C11H15N3O6S (P2_1) was studied in r2SCAN+rVV10 shifted to the HSE06 gap, where its static index of refraction (electronic only) equals 1.68, its ε_inf equals 2.82, its n(589 nm) equals 1.70, its birefringence Δn at long wavelengths equals 0.184, its optical birefringence at 589 nm equals 0.209 and its Abbe number equals 37.
Within r2SCAN+rVV10 shifted to the HSE06 gap, USc2Tl2Te6 (C2/m) is found to have a static index of refraction (electronic only) of 3.05, an ε_inf of 9.31, a n(589 nm) of 3.57, a birefringence Δn at long wavelengths of 0.137, an optical birefringence at 589 nm of 0.355 and an E_onset (direct absorption, α = 1/μm) of 1.40 eV.
RhLa4LiO8 (Cmmm) was studied in r2SCAN shifted to the HSE06 gap, where its static index of refraction (electronic only) equals 2.17, its ε_inf equals 4.70, its n(589 nm) equals 2.26, its birefringence Δn at long wavelengths equals 0.206, its optical birefringence at 589 nm equals 0.256 and its E_onset (direct absorption, α = 1/μm) equals 1.86 eV.
MnZnCs2F6 (Fm-3m) was studied in r2SCAN+U shifted to the HSE06 gap, where its static index of refraction (electronic only) equals 1.59, its ε_inf equals 2.53, its n(589 nm) equals 1.60, its Abbe number equals 75, its E_onset (direct absorption, α = 1/μm) equals 6.47 eV and its theoretical absorption onset relative to the band gap equals 1.21 eV.
LaAsS3 (Pna21) was studied in r2SCAN shifted to the HSE06 gap, where its static index of refraction (electronic only) equals 2.84, its ε_inf equals 8.07, its n(589 nm) equals 3.26, its birefringence Δn at long wavelengths equals 0.061, its optical birefringence at 589 nm equals 0.097 and its E_onset (direct absorption, α = 1/μm) equals 1.89 eV.
Within r2SCAN+U shifted to the HSE06 gap, UCeLi2F8 (I-4) is found to have a static index of refraction (electronic only) of 1.56, an ε_inf of 2.43, a n(589 nm) of 1.60, a birefringence Δn at long wavelengths of 0.051, an optical birefringence at 589 nm of 0.090 and an E_onset (direct absorption, α = 1/μm) of 2.64 eV.
MnAs2Te4 (C2/m) was studied in r2SCAN+rVV10 shifted to the HSE06 gap, where its static index of refraction (electronic only) equals 4.60, its ε_inf equals 21.1, its n(589 nm) equals 5.15, its birefringence Δn at long wavelengths equals 0.844, its optical birefringence at 589 nm equals 1.210 and its E_onset (direct absorption, α = 1/μm) equals 1.20 eV.
SrYCuSe3 (Cmcm) was studied in r2SCAN shifted to the HSE06 gap, where its static index of refraction (electronic only) equals 2.54, its ε_inf equals 6.47, its n(589 nm) equals 2.75, its birefringence Δn at long wavelengths equals 0.072, its optical birefringence at 589 nm equals 0.087 and its E_onset (direct absorption, α = 1/μm) equals 2.62 eV.
V3CrO9 (C2/c) was studied in r2SCAN+U shifted to the HSE06 gap, where its static index of refraction (electronic only) equals 2.08, its ε_inf equals 4.35, its n(589 nm) equals 2.18, its birefringence Δn at long wavelengths equals 0.039, its optical birefringence at 589 nm equals 0.038 and its Abbe number equals 14.
Np3CuK4O12 (I4/mmm) was studied in r2SCAN shifted to the HSE06 gap, where its static index of refraction (electronic only) equals 2.10, its ε_inf equals 4.42, its n(589 nm) equals 2.18, its birefringence Δn at long wavelengths equals 0.118, its optical birefringence at 589 nm equals 0.153 and its Abbe number equals 18.
Within r2SCAN shifted to the HSE06 gap, Mg5SrP4 (P-3m1) is found to have a static index of refraction (electronic only) of 2.72, an ε_inf of 7.40, a n(589 nm) of 3.00, a birefringence Δn at long wavelengths of 0.070, an optical birefringence at 589 nm of 0.122 and an E_onset (direct absorption, α = 1/μm) of 2.75 eV.
SnY2Se4 (C2/m) was studied in r2SCAN+rVV10 shifted to the HSE06 gap, where its static index of refraction (electronic only) equals 2.87, its ε_inf equals 8.23, its n(589 nm) equals 3.41, its birefringence Δn at long wavelengths equals 0.169, its optical birefringence at 589 nm equals 0.172 and its E_onset (direct absorption, α = 1/μm) equals 1.87 eV.